First-principles data

compound, symmetry, method, result
monoclinic Sn4Zn2Sr3, C2/m, r2SCAN, nearest neighbours (Zn–Sn) 2.60 Å; nearest neighbours (Sr–Sn) 3.39 Å; nearest neighbours (Sr–Zn) 3.41 Å
KSr2PuO5, Immm, r2SCAN+U, nearest neighbours (Pu–O) 2.13 Å; nearest neighbours (Sr–O) 2.41 Å; nearest neighbours (K–O) 3.13 Å
tetragonal SnIn2Pd5, I4/mmm, r2SCAN, nearest neighbours (Pd–In) 2.73 Å; nearest neighbours (Pd–Pd) 2.80 Å; nearest neighbours (Pd–Sn) 2.80 Å
KMgSbTe3, P21/m, r2SCAN+rVV10, nearest neighbours (Mg–Te) 2.78 Å; nearest neighbours (Sb–Te) 2.85 Å; nearest neighbours (K–Te) 3.56 Å
orthorhombic Ba4SbAsO, Cmcm, r2SCAN+rVV10, nearest neighbours (Ba–O) 2.60 Å; nearest neighbours (Ba–As) 3.28 Å; nearest neighbours (Ba–Sb) 3.47 Å
orthorhombic AlAuDy, Pnma, r2SCAN, nearest neighbours (Au–Al) 2.61 Å; nearest neighbours (Dy–Au) 3.02 Å
trigonal VTa2O6, P-31m, r2SCAN+U, nearest neighbours (Ta–O) 1.99 Å; nearest neighbours (V–O) 2.20 Å
tetragonal Tc3Nb2Ta, P4/mmm, r2SCAN, nearest neighbours (Nb–Tc) 2.75 Å; nearest neighbours (Ta–Tc) 2.75 Å
cubic Sc4Sb3, I-43d, r2SCAN, nearest neighbours (Sc–Sb) 2.96 Å
monoclinic Mo2Pr2C3, P21/c, r2SCAN, nearest neighbours (Mo–C) 1.98 Å; nearest neighbours (Pr–C) 2.60 Å
orthorhombic AlPtSm, Pnma, r2SCAN, nearest neighbours (Pt–Al) 2.59 Å; nearest neighbours (Sm–Pt) 2.89 Å
monoclinic NbRhLi4O6, C2, r2SCAN, nearest neighbours (Nb–O) 2.00 Å; nearest neighbours (Rh–O) 2.06 Å; nearest neighbours (Li–O) 2.08 Å
tetragonal AgCu4Ca2Ge3, P-4m2, r2SCAN, nearest neighbours (Cu–Ge) 2.36 Å; nearest neighbours (Cu–Ag) 2.51 Å; nearest neighbours (Ca–Ge) 3.16 Å
orthorhombic Co3DyP2, Pmmn, r2SCAN, nearest neighbours (Co–P) 2.16 Å; nearest neighbours (Dy–P) 2.78 Å
tetragonal SnZn2Rh4Ge, P4/mmm, r2SCAN, nearest neighbours (Rh–Ge) 2.59 Å; nearest neighbours (Rh–Zn) 2.59 Å; nearest neighbours (Rh–Sn) 2.71 Å
Hf2VCo3, R-3m, r2SCAN, nearest neighbours (V–Co) 2.38 Å; nearest neighbours (Hf–Co) 2.75 Å
trigonal NpPdBaO6, P-31c, r2SCAN, nearest neighbours (Pd–O) 2.01 Å; nearest neighbours (Np–O) 2.07 Å; nearest neighbours (Ba–O) 2.68 Å
rhombohedral Au4MgY3, R-3m, r2SCAN, nearest neighbours (Y–Au) 2.98 Å; nearest neighbours (Mg–Au) 3.07 Å
monoclinic PuYRb2Se4, P2/m, r2SCAN+rVV10, nearest neighbours (Y–Se) 2.88 Å; nearest neighbours (Pu–Se) 2.93 Å; nearest neighbours (Rb–Se) 3.39 Å
orthorhombic Co5Fe6Mn, Cmmm, r2SCAN, nearest neighbours (Fe–Co) 2.43 Å; nearest neighbours (Mn–Fe) 2.49 Å
monoclinic AuAgBr4, C2/c, r2SCAN+rVV10, nearest neighbours (Au–Br) 2.46 Å; nearest neighbours (Ag–Br) 2.79 Å
tetragonal InVRu2, P4/mmm, r2SCAN, nearest neighbours (Ru–V) 2.58 Å; nearest neighbours (Ru–In) 2.80 Å
orthorhombic ZnNb3C, Cmcm, r2SCAN, nearest neighbours (Nb–C) 2.19 Å; nearest neighbours (Nb–Zn) 2.66 Å
Mn2TaAl, Fm-3m, r2SCAN, nearest neighbours (Mn–Al) 2.66 Å; nearest neighbours (Mn–Ta) 2.66 Å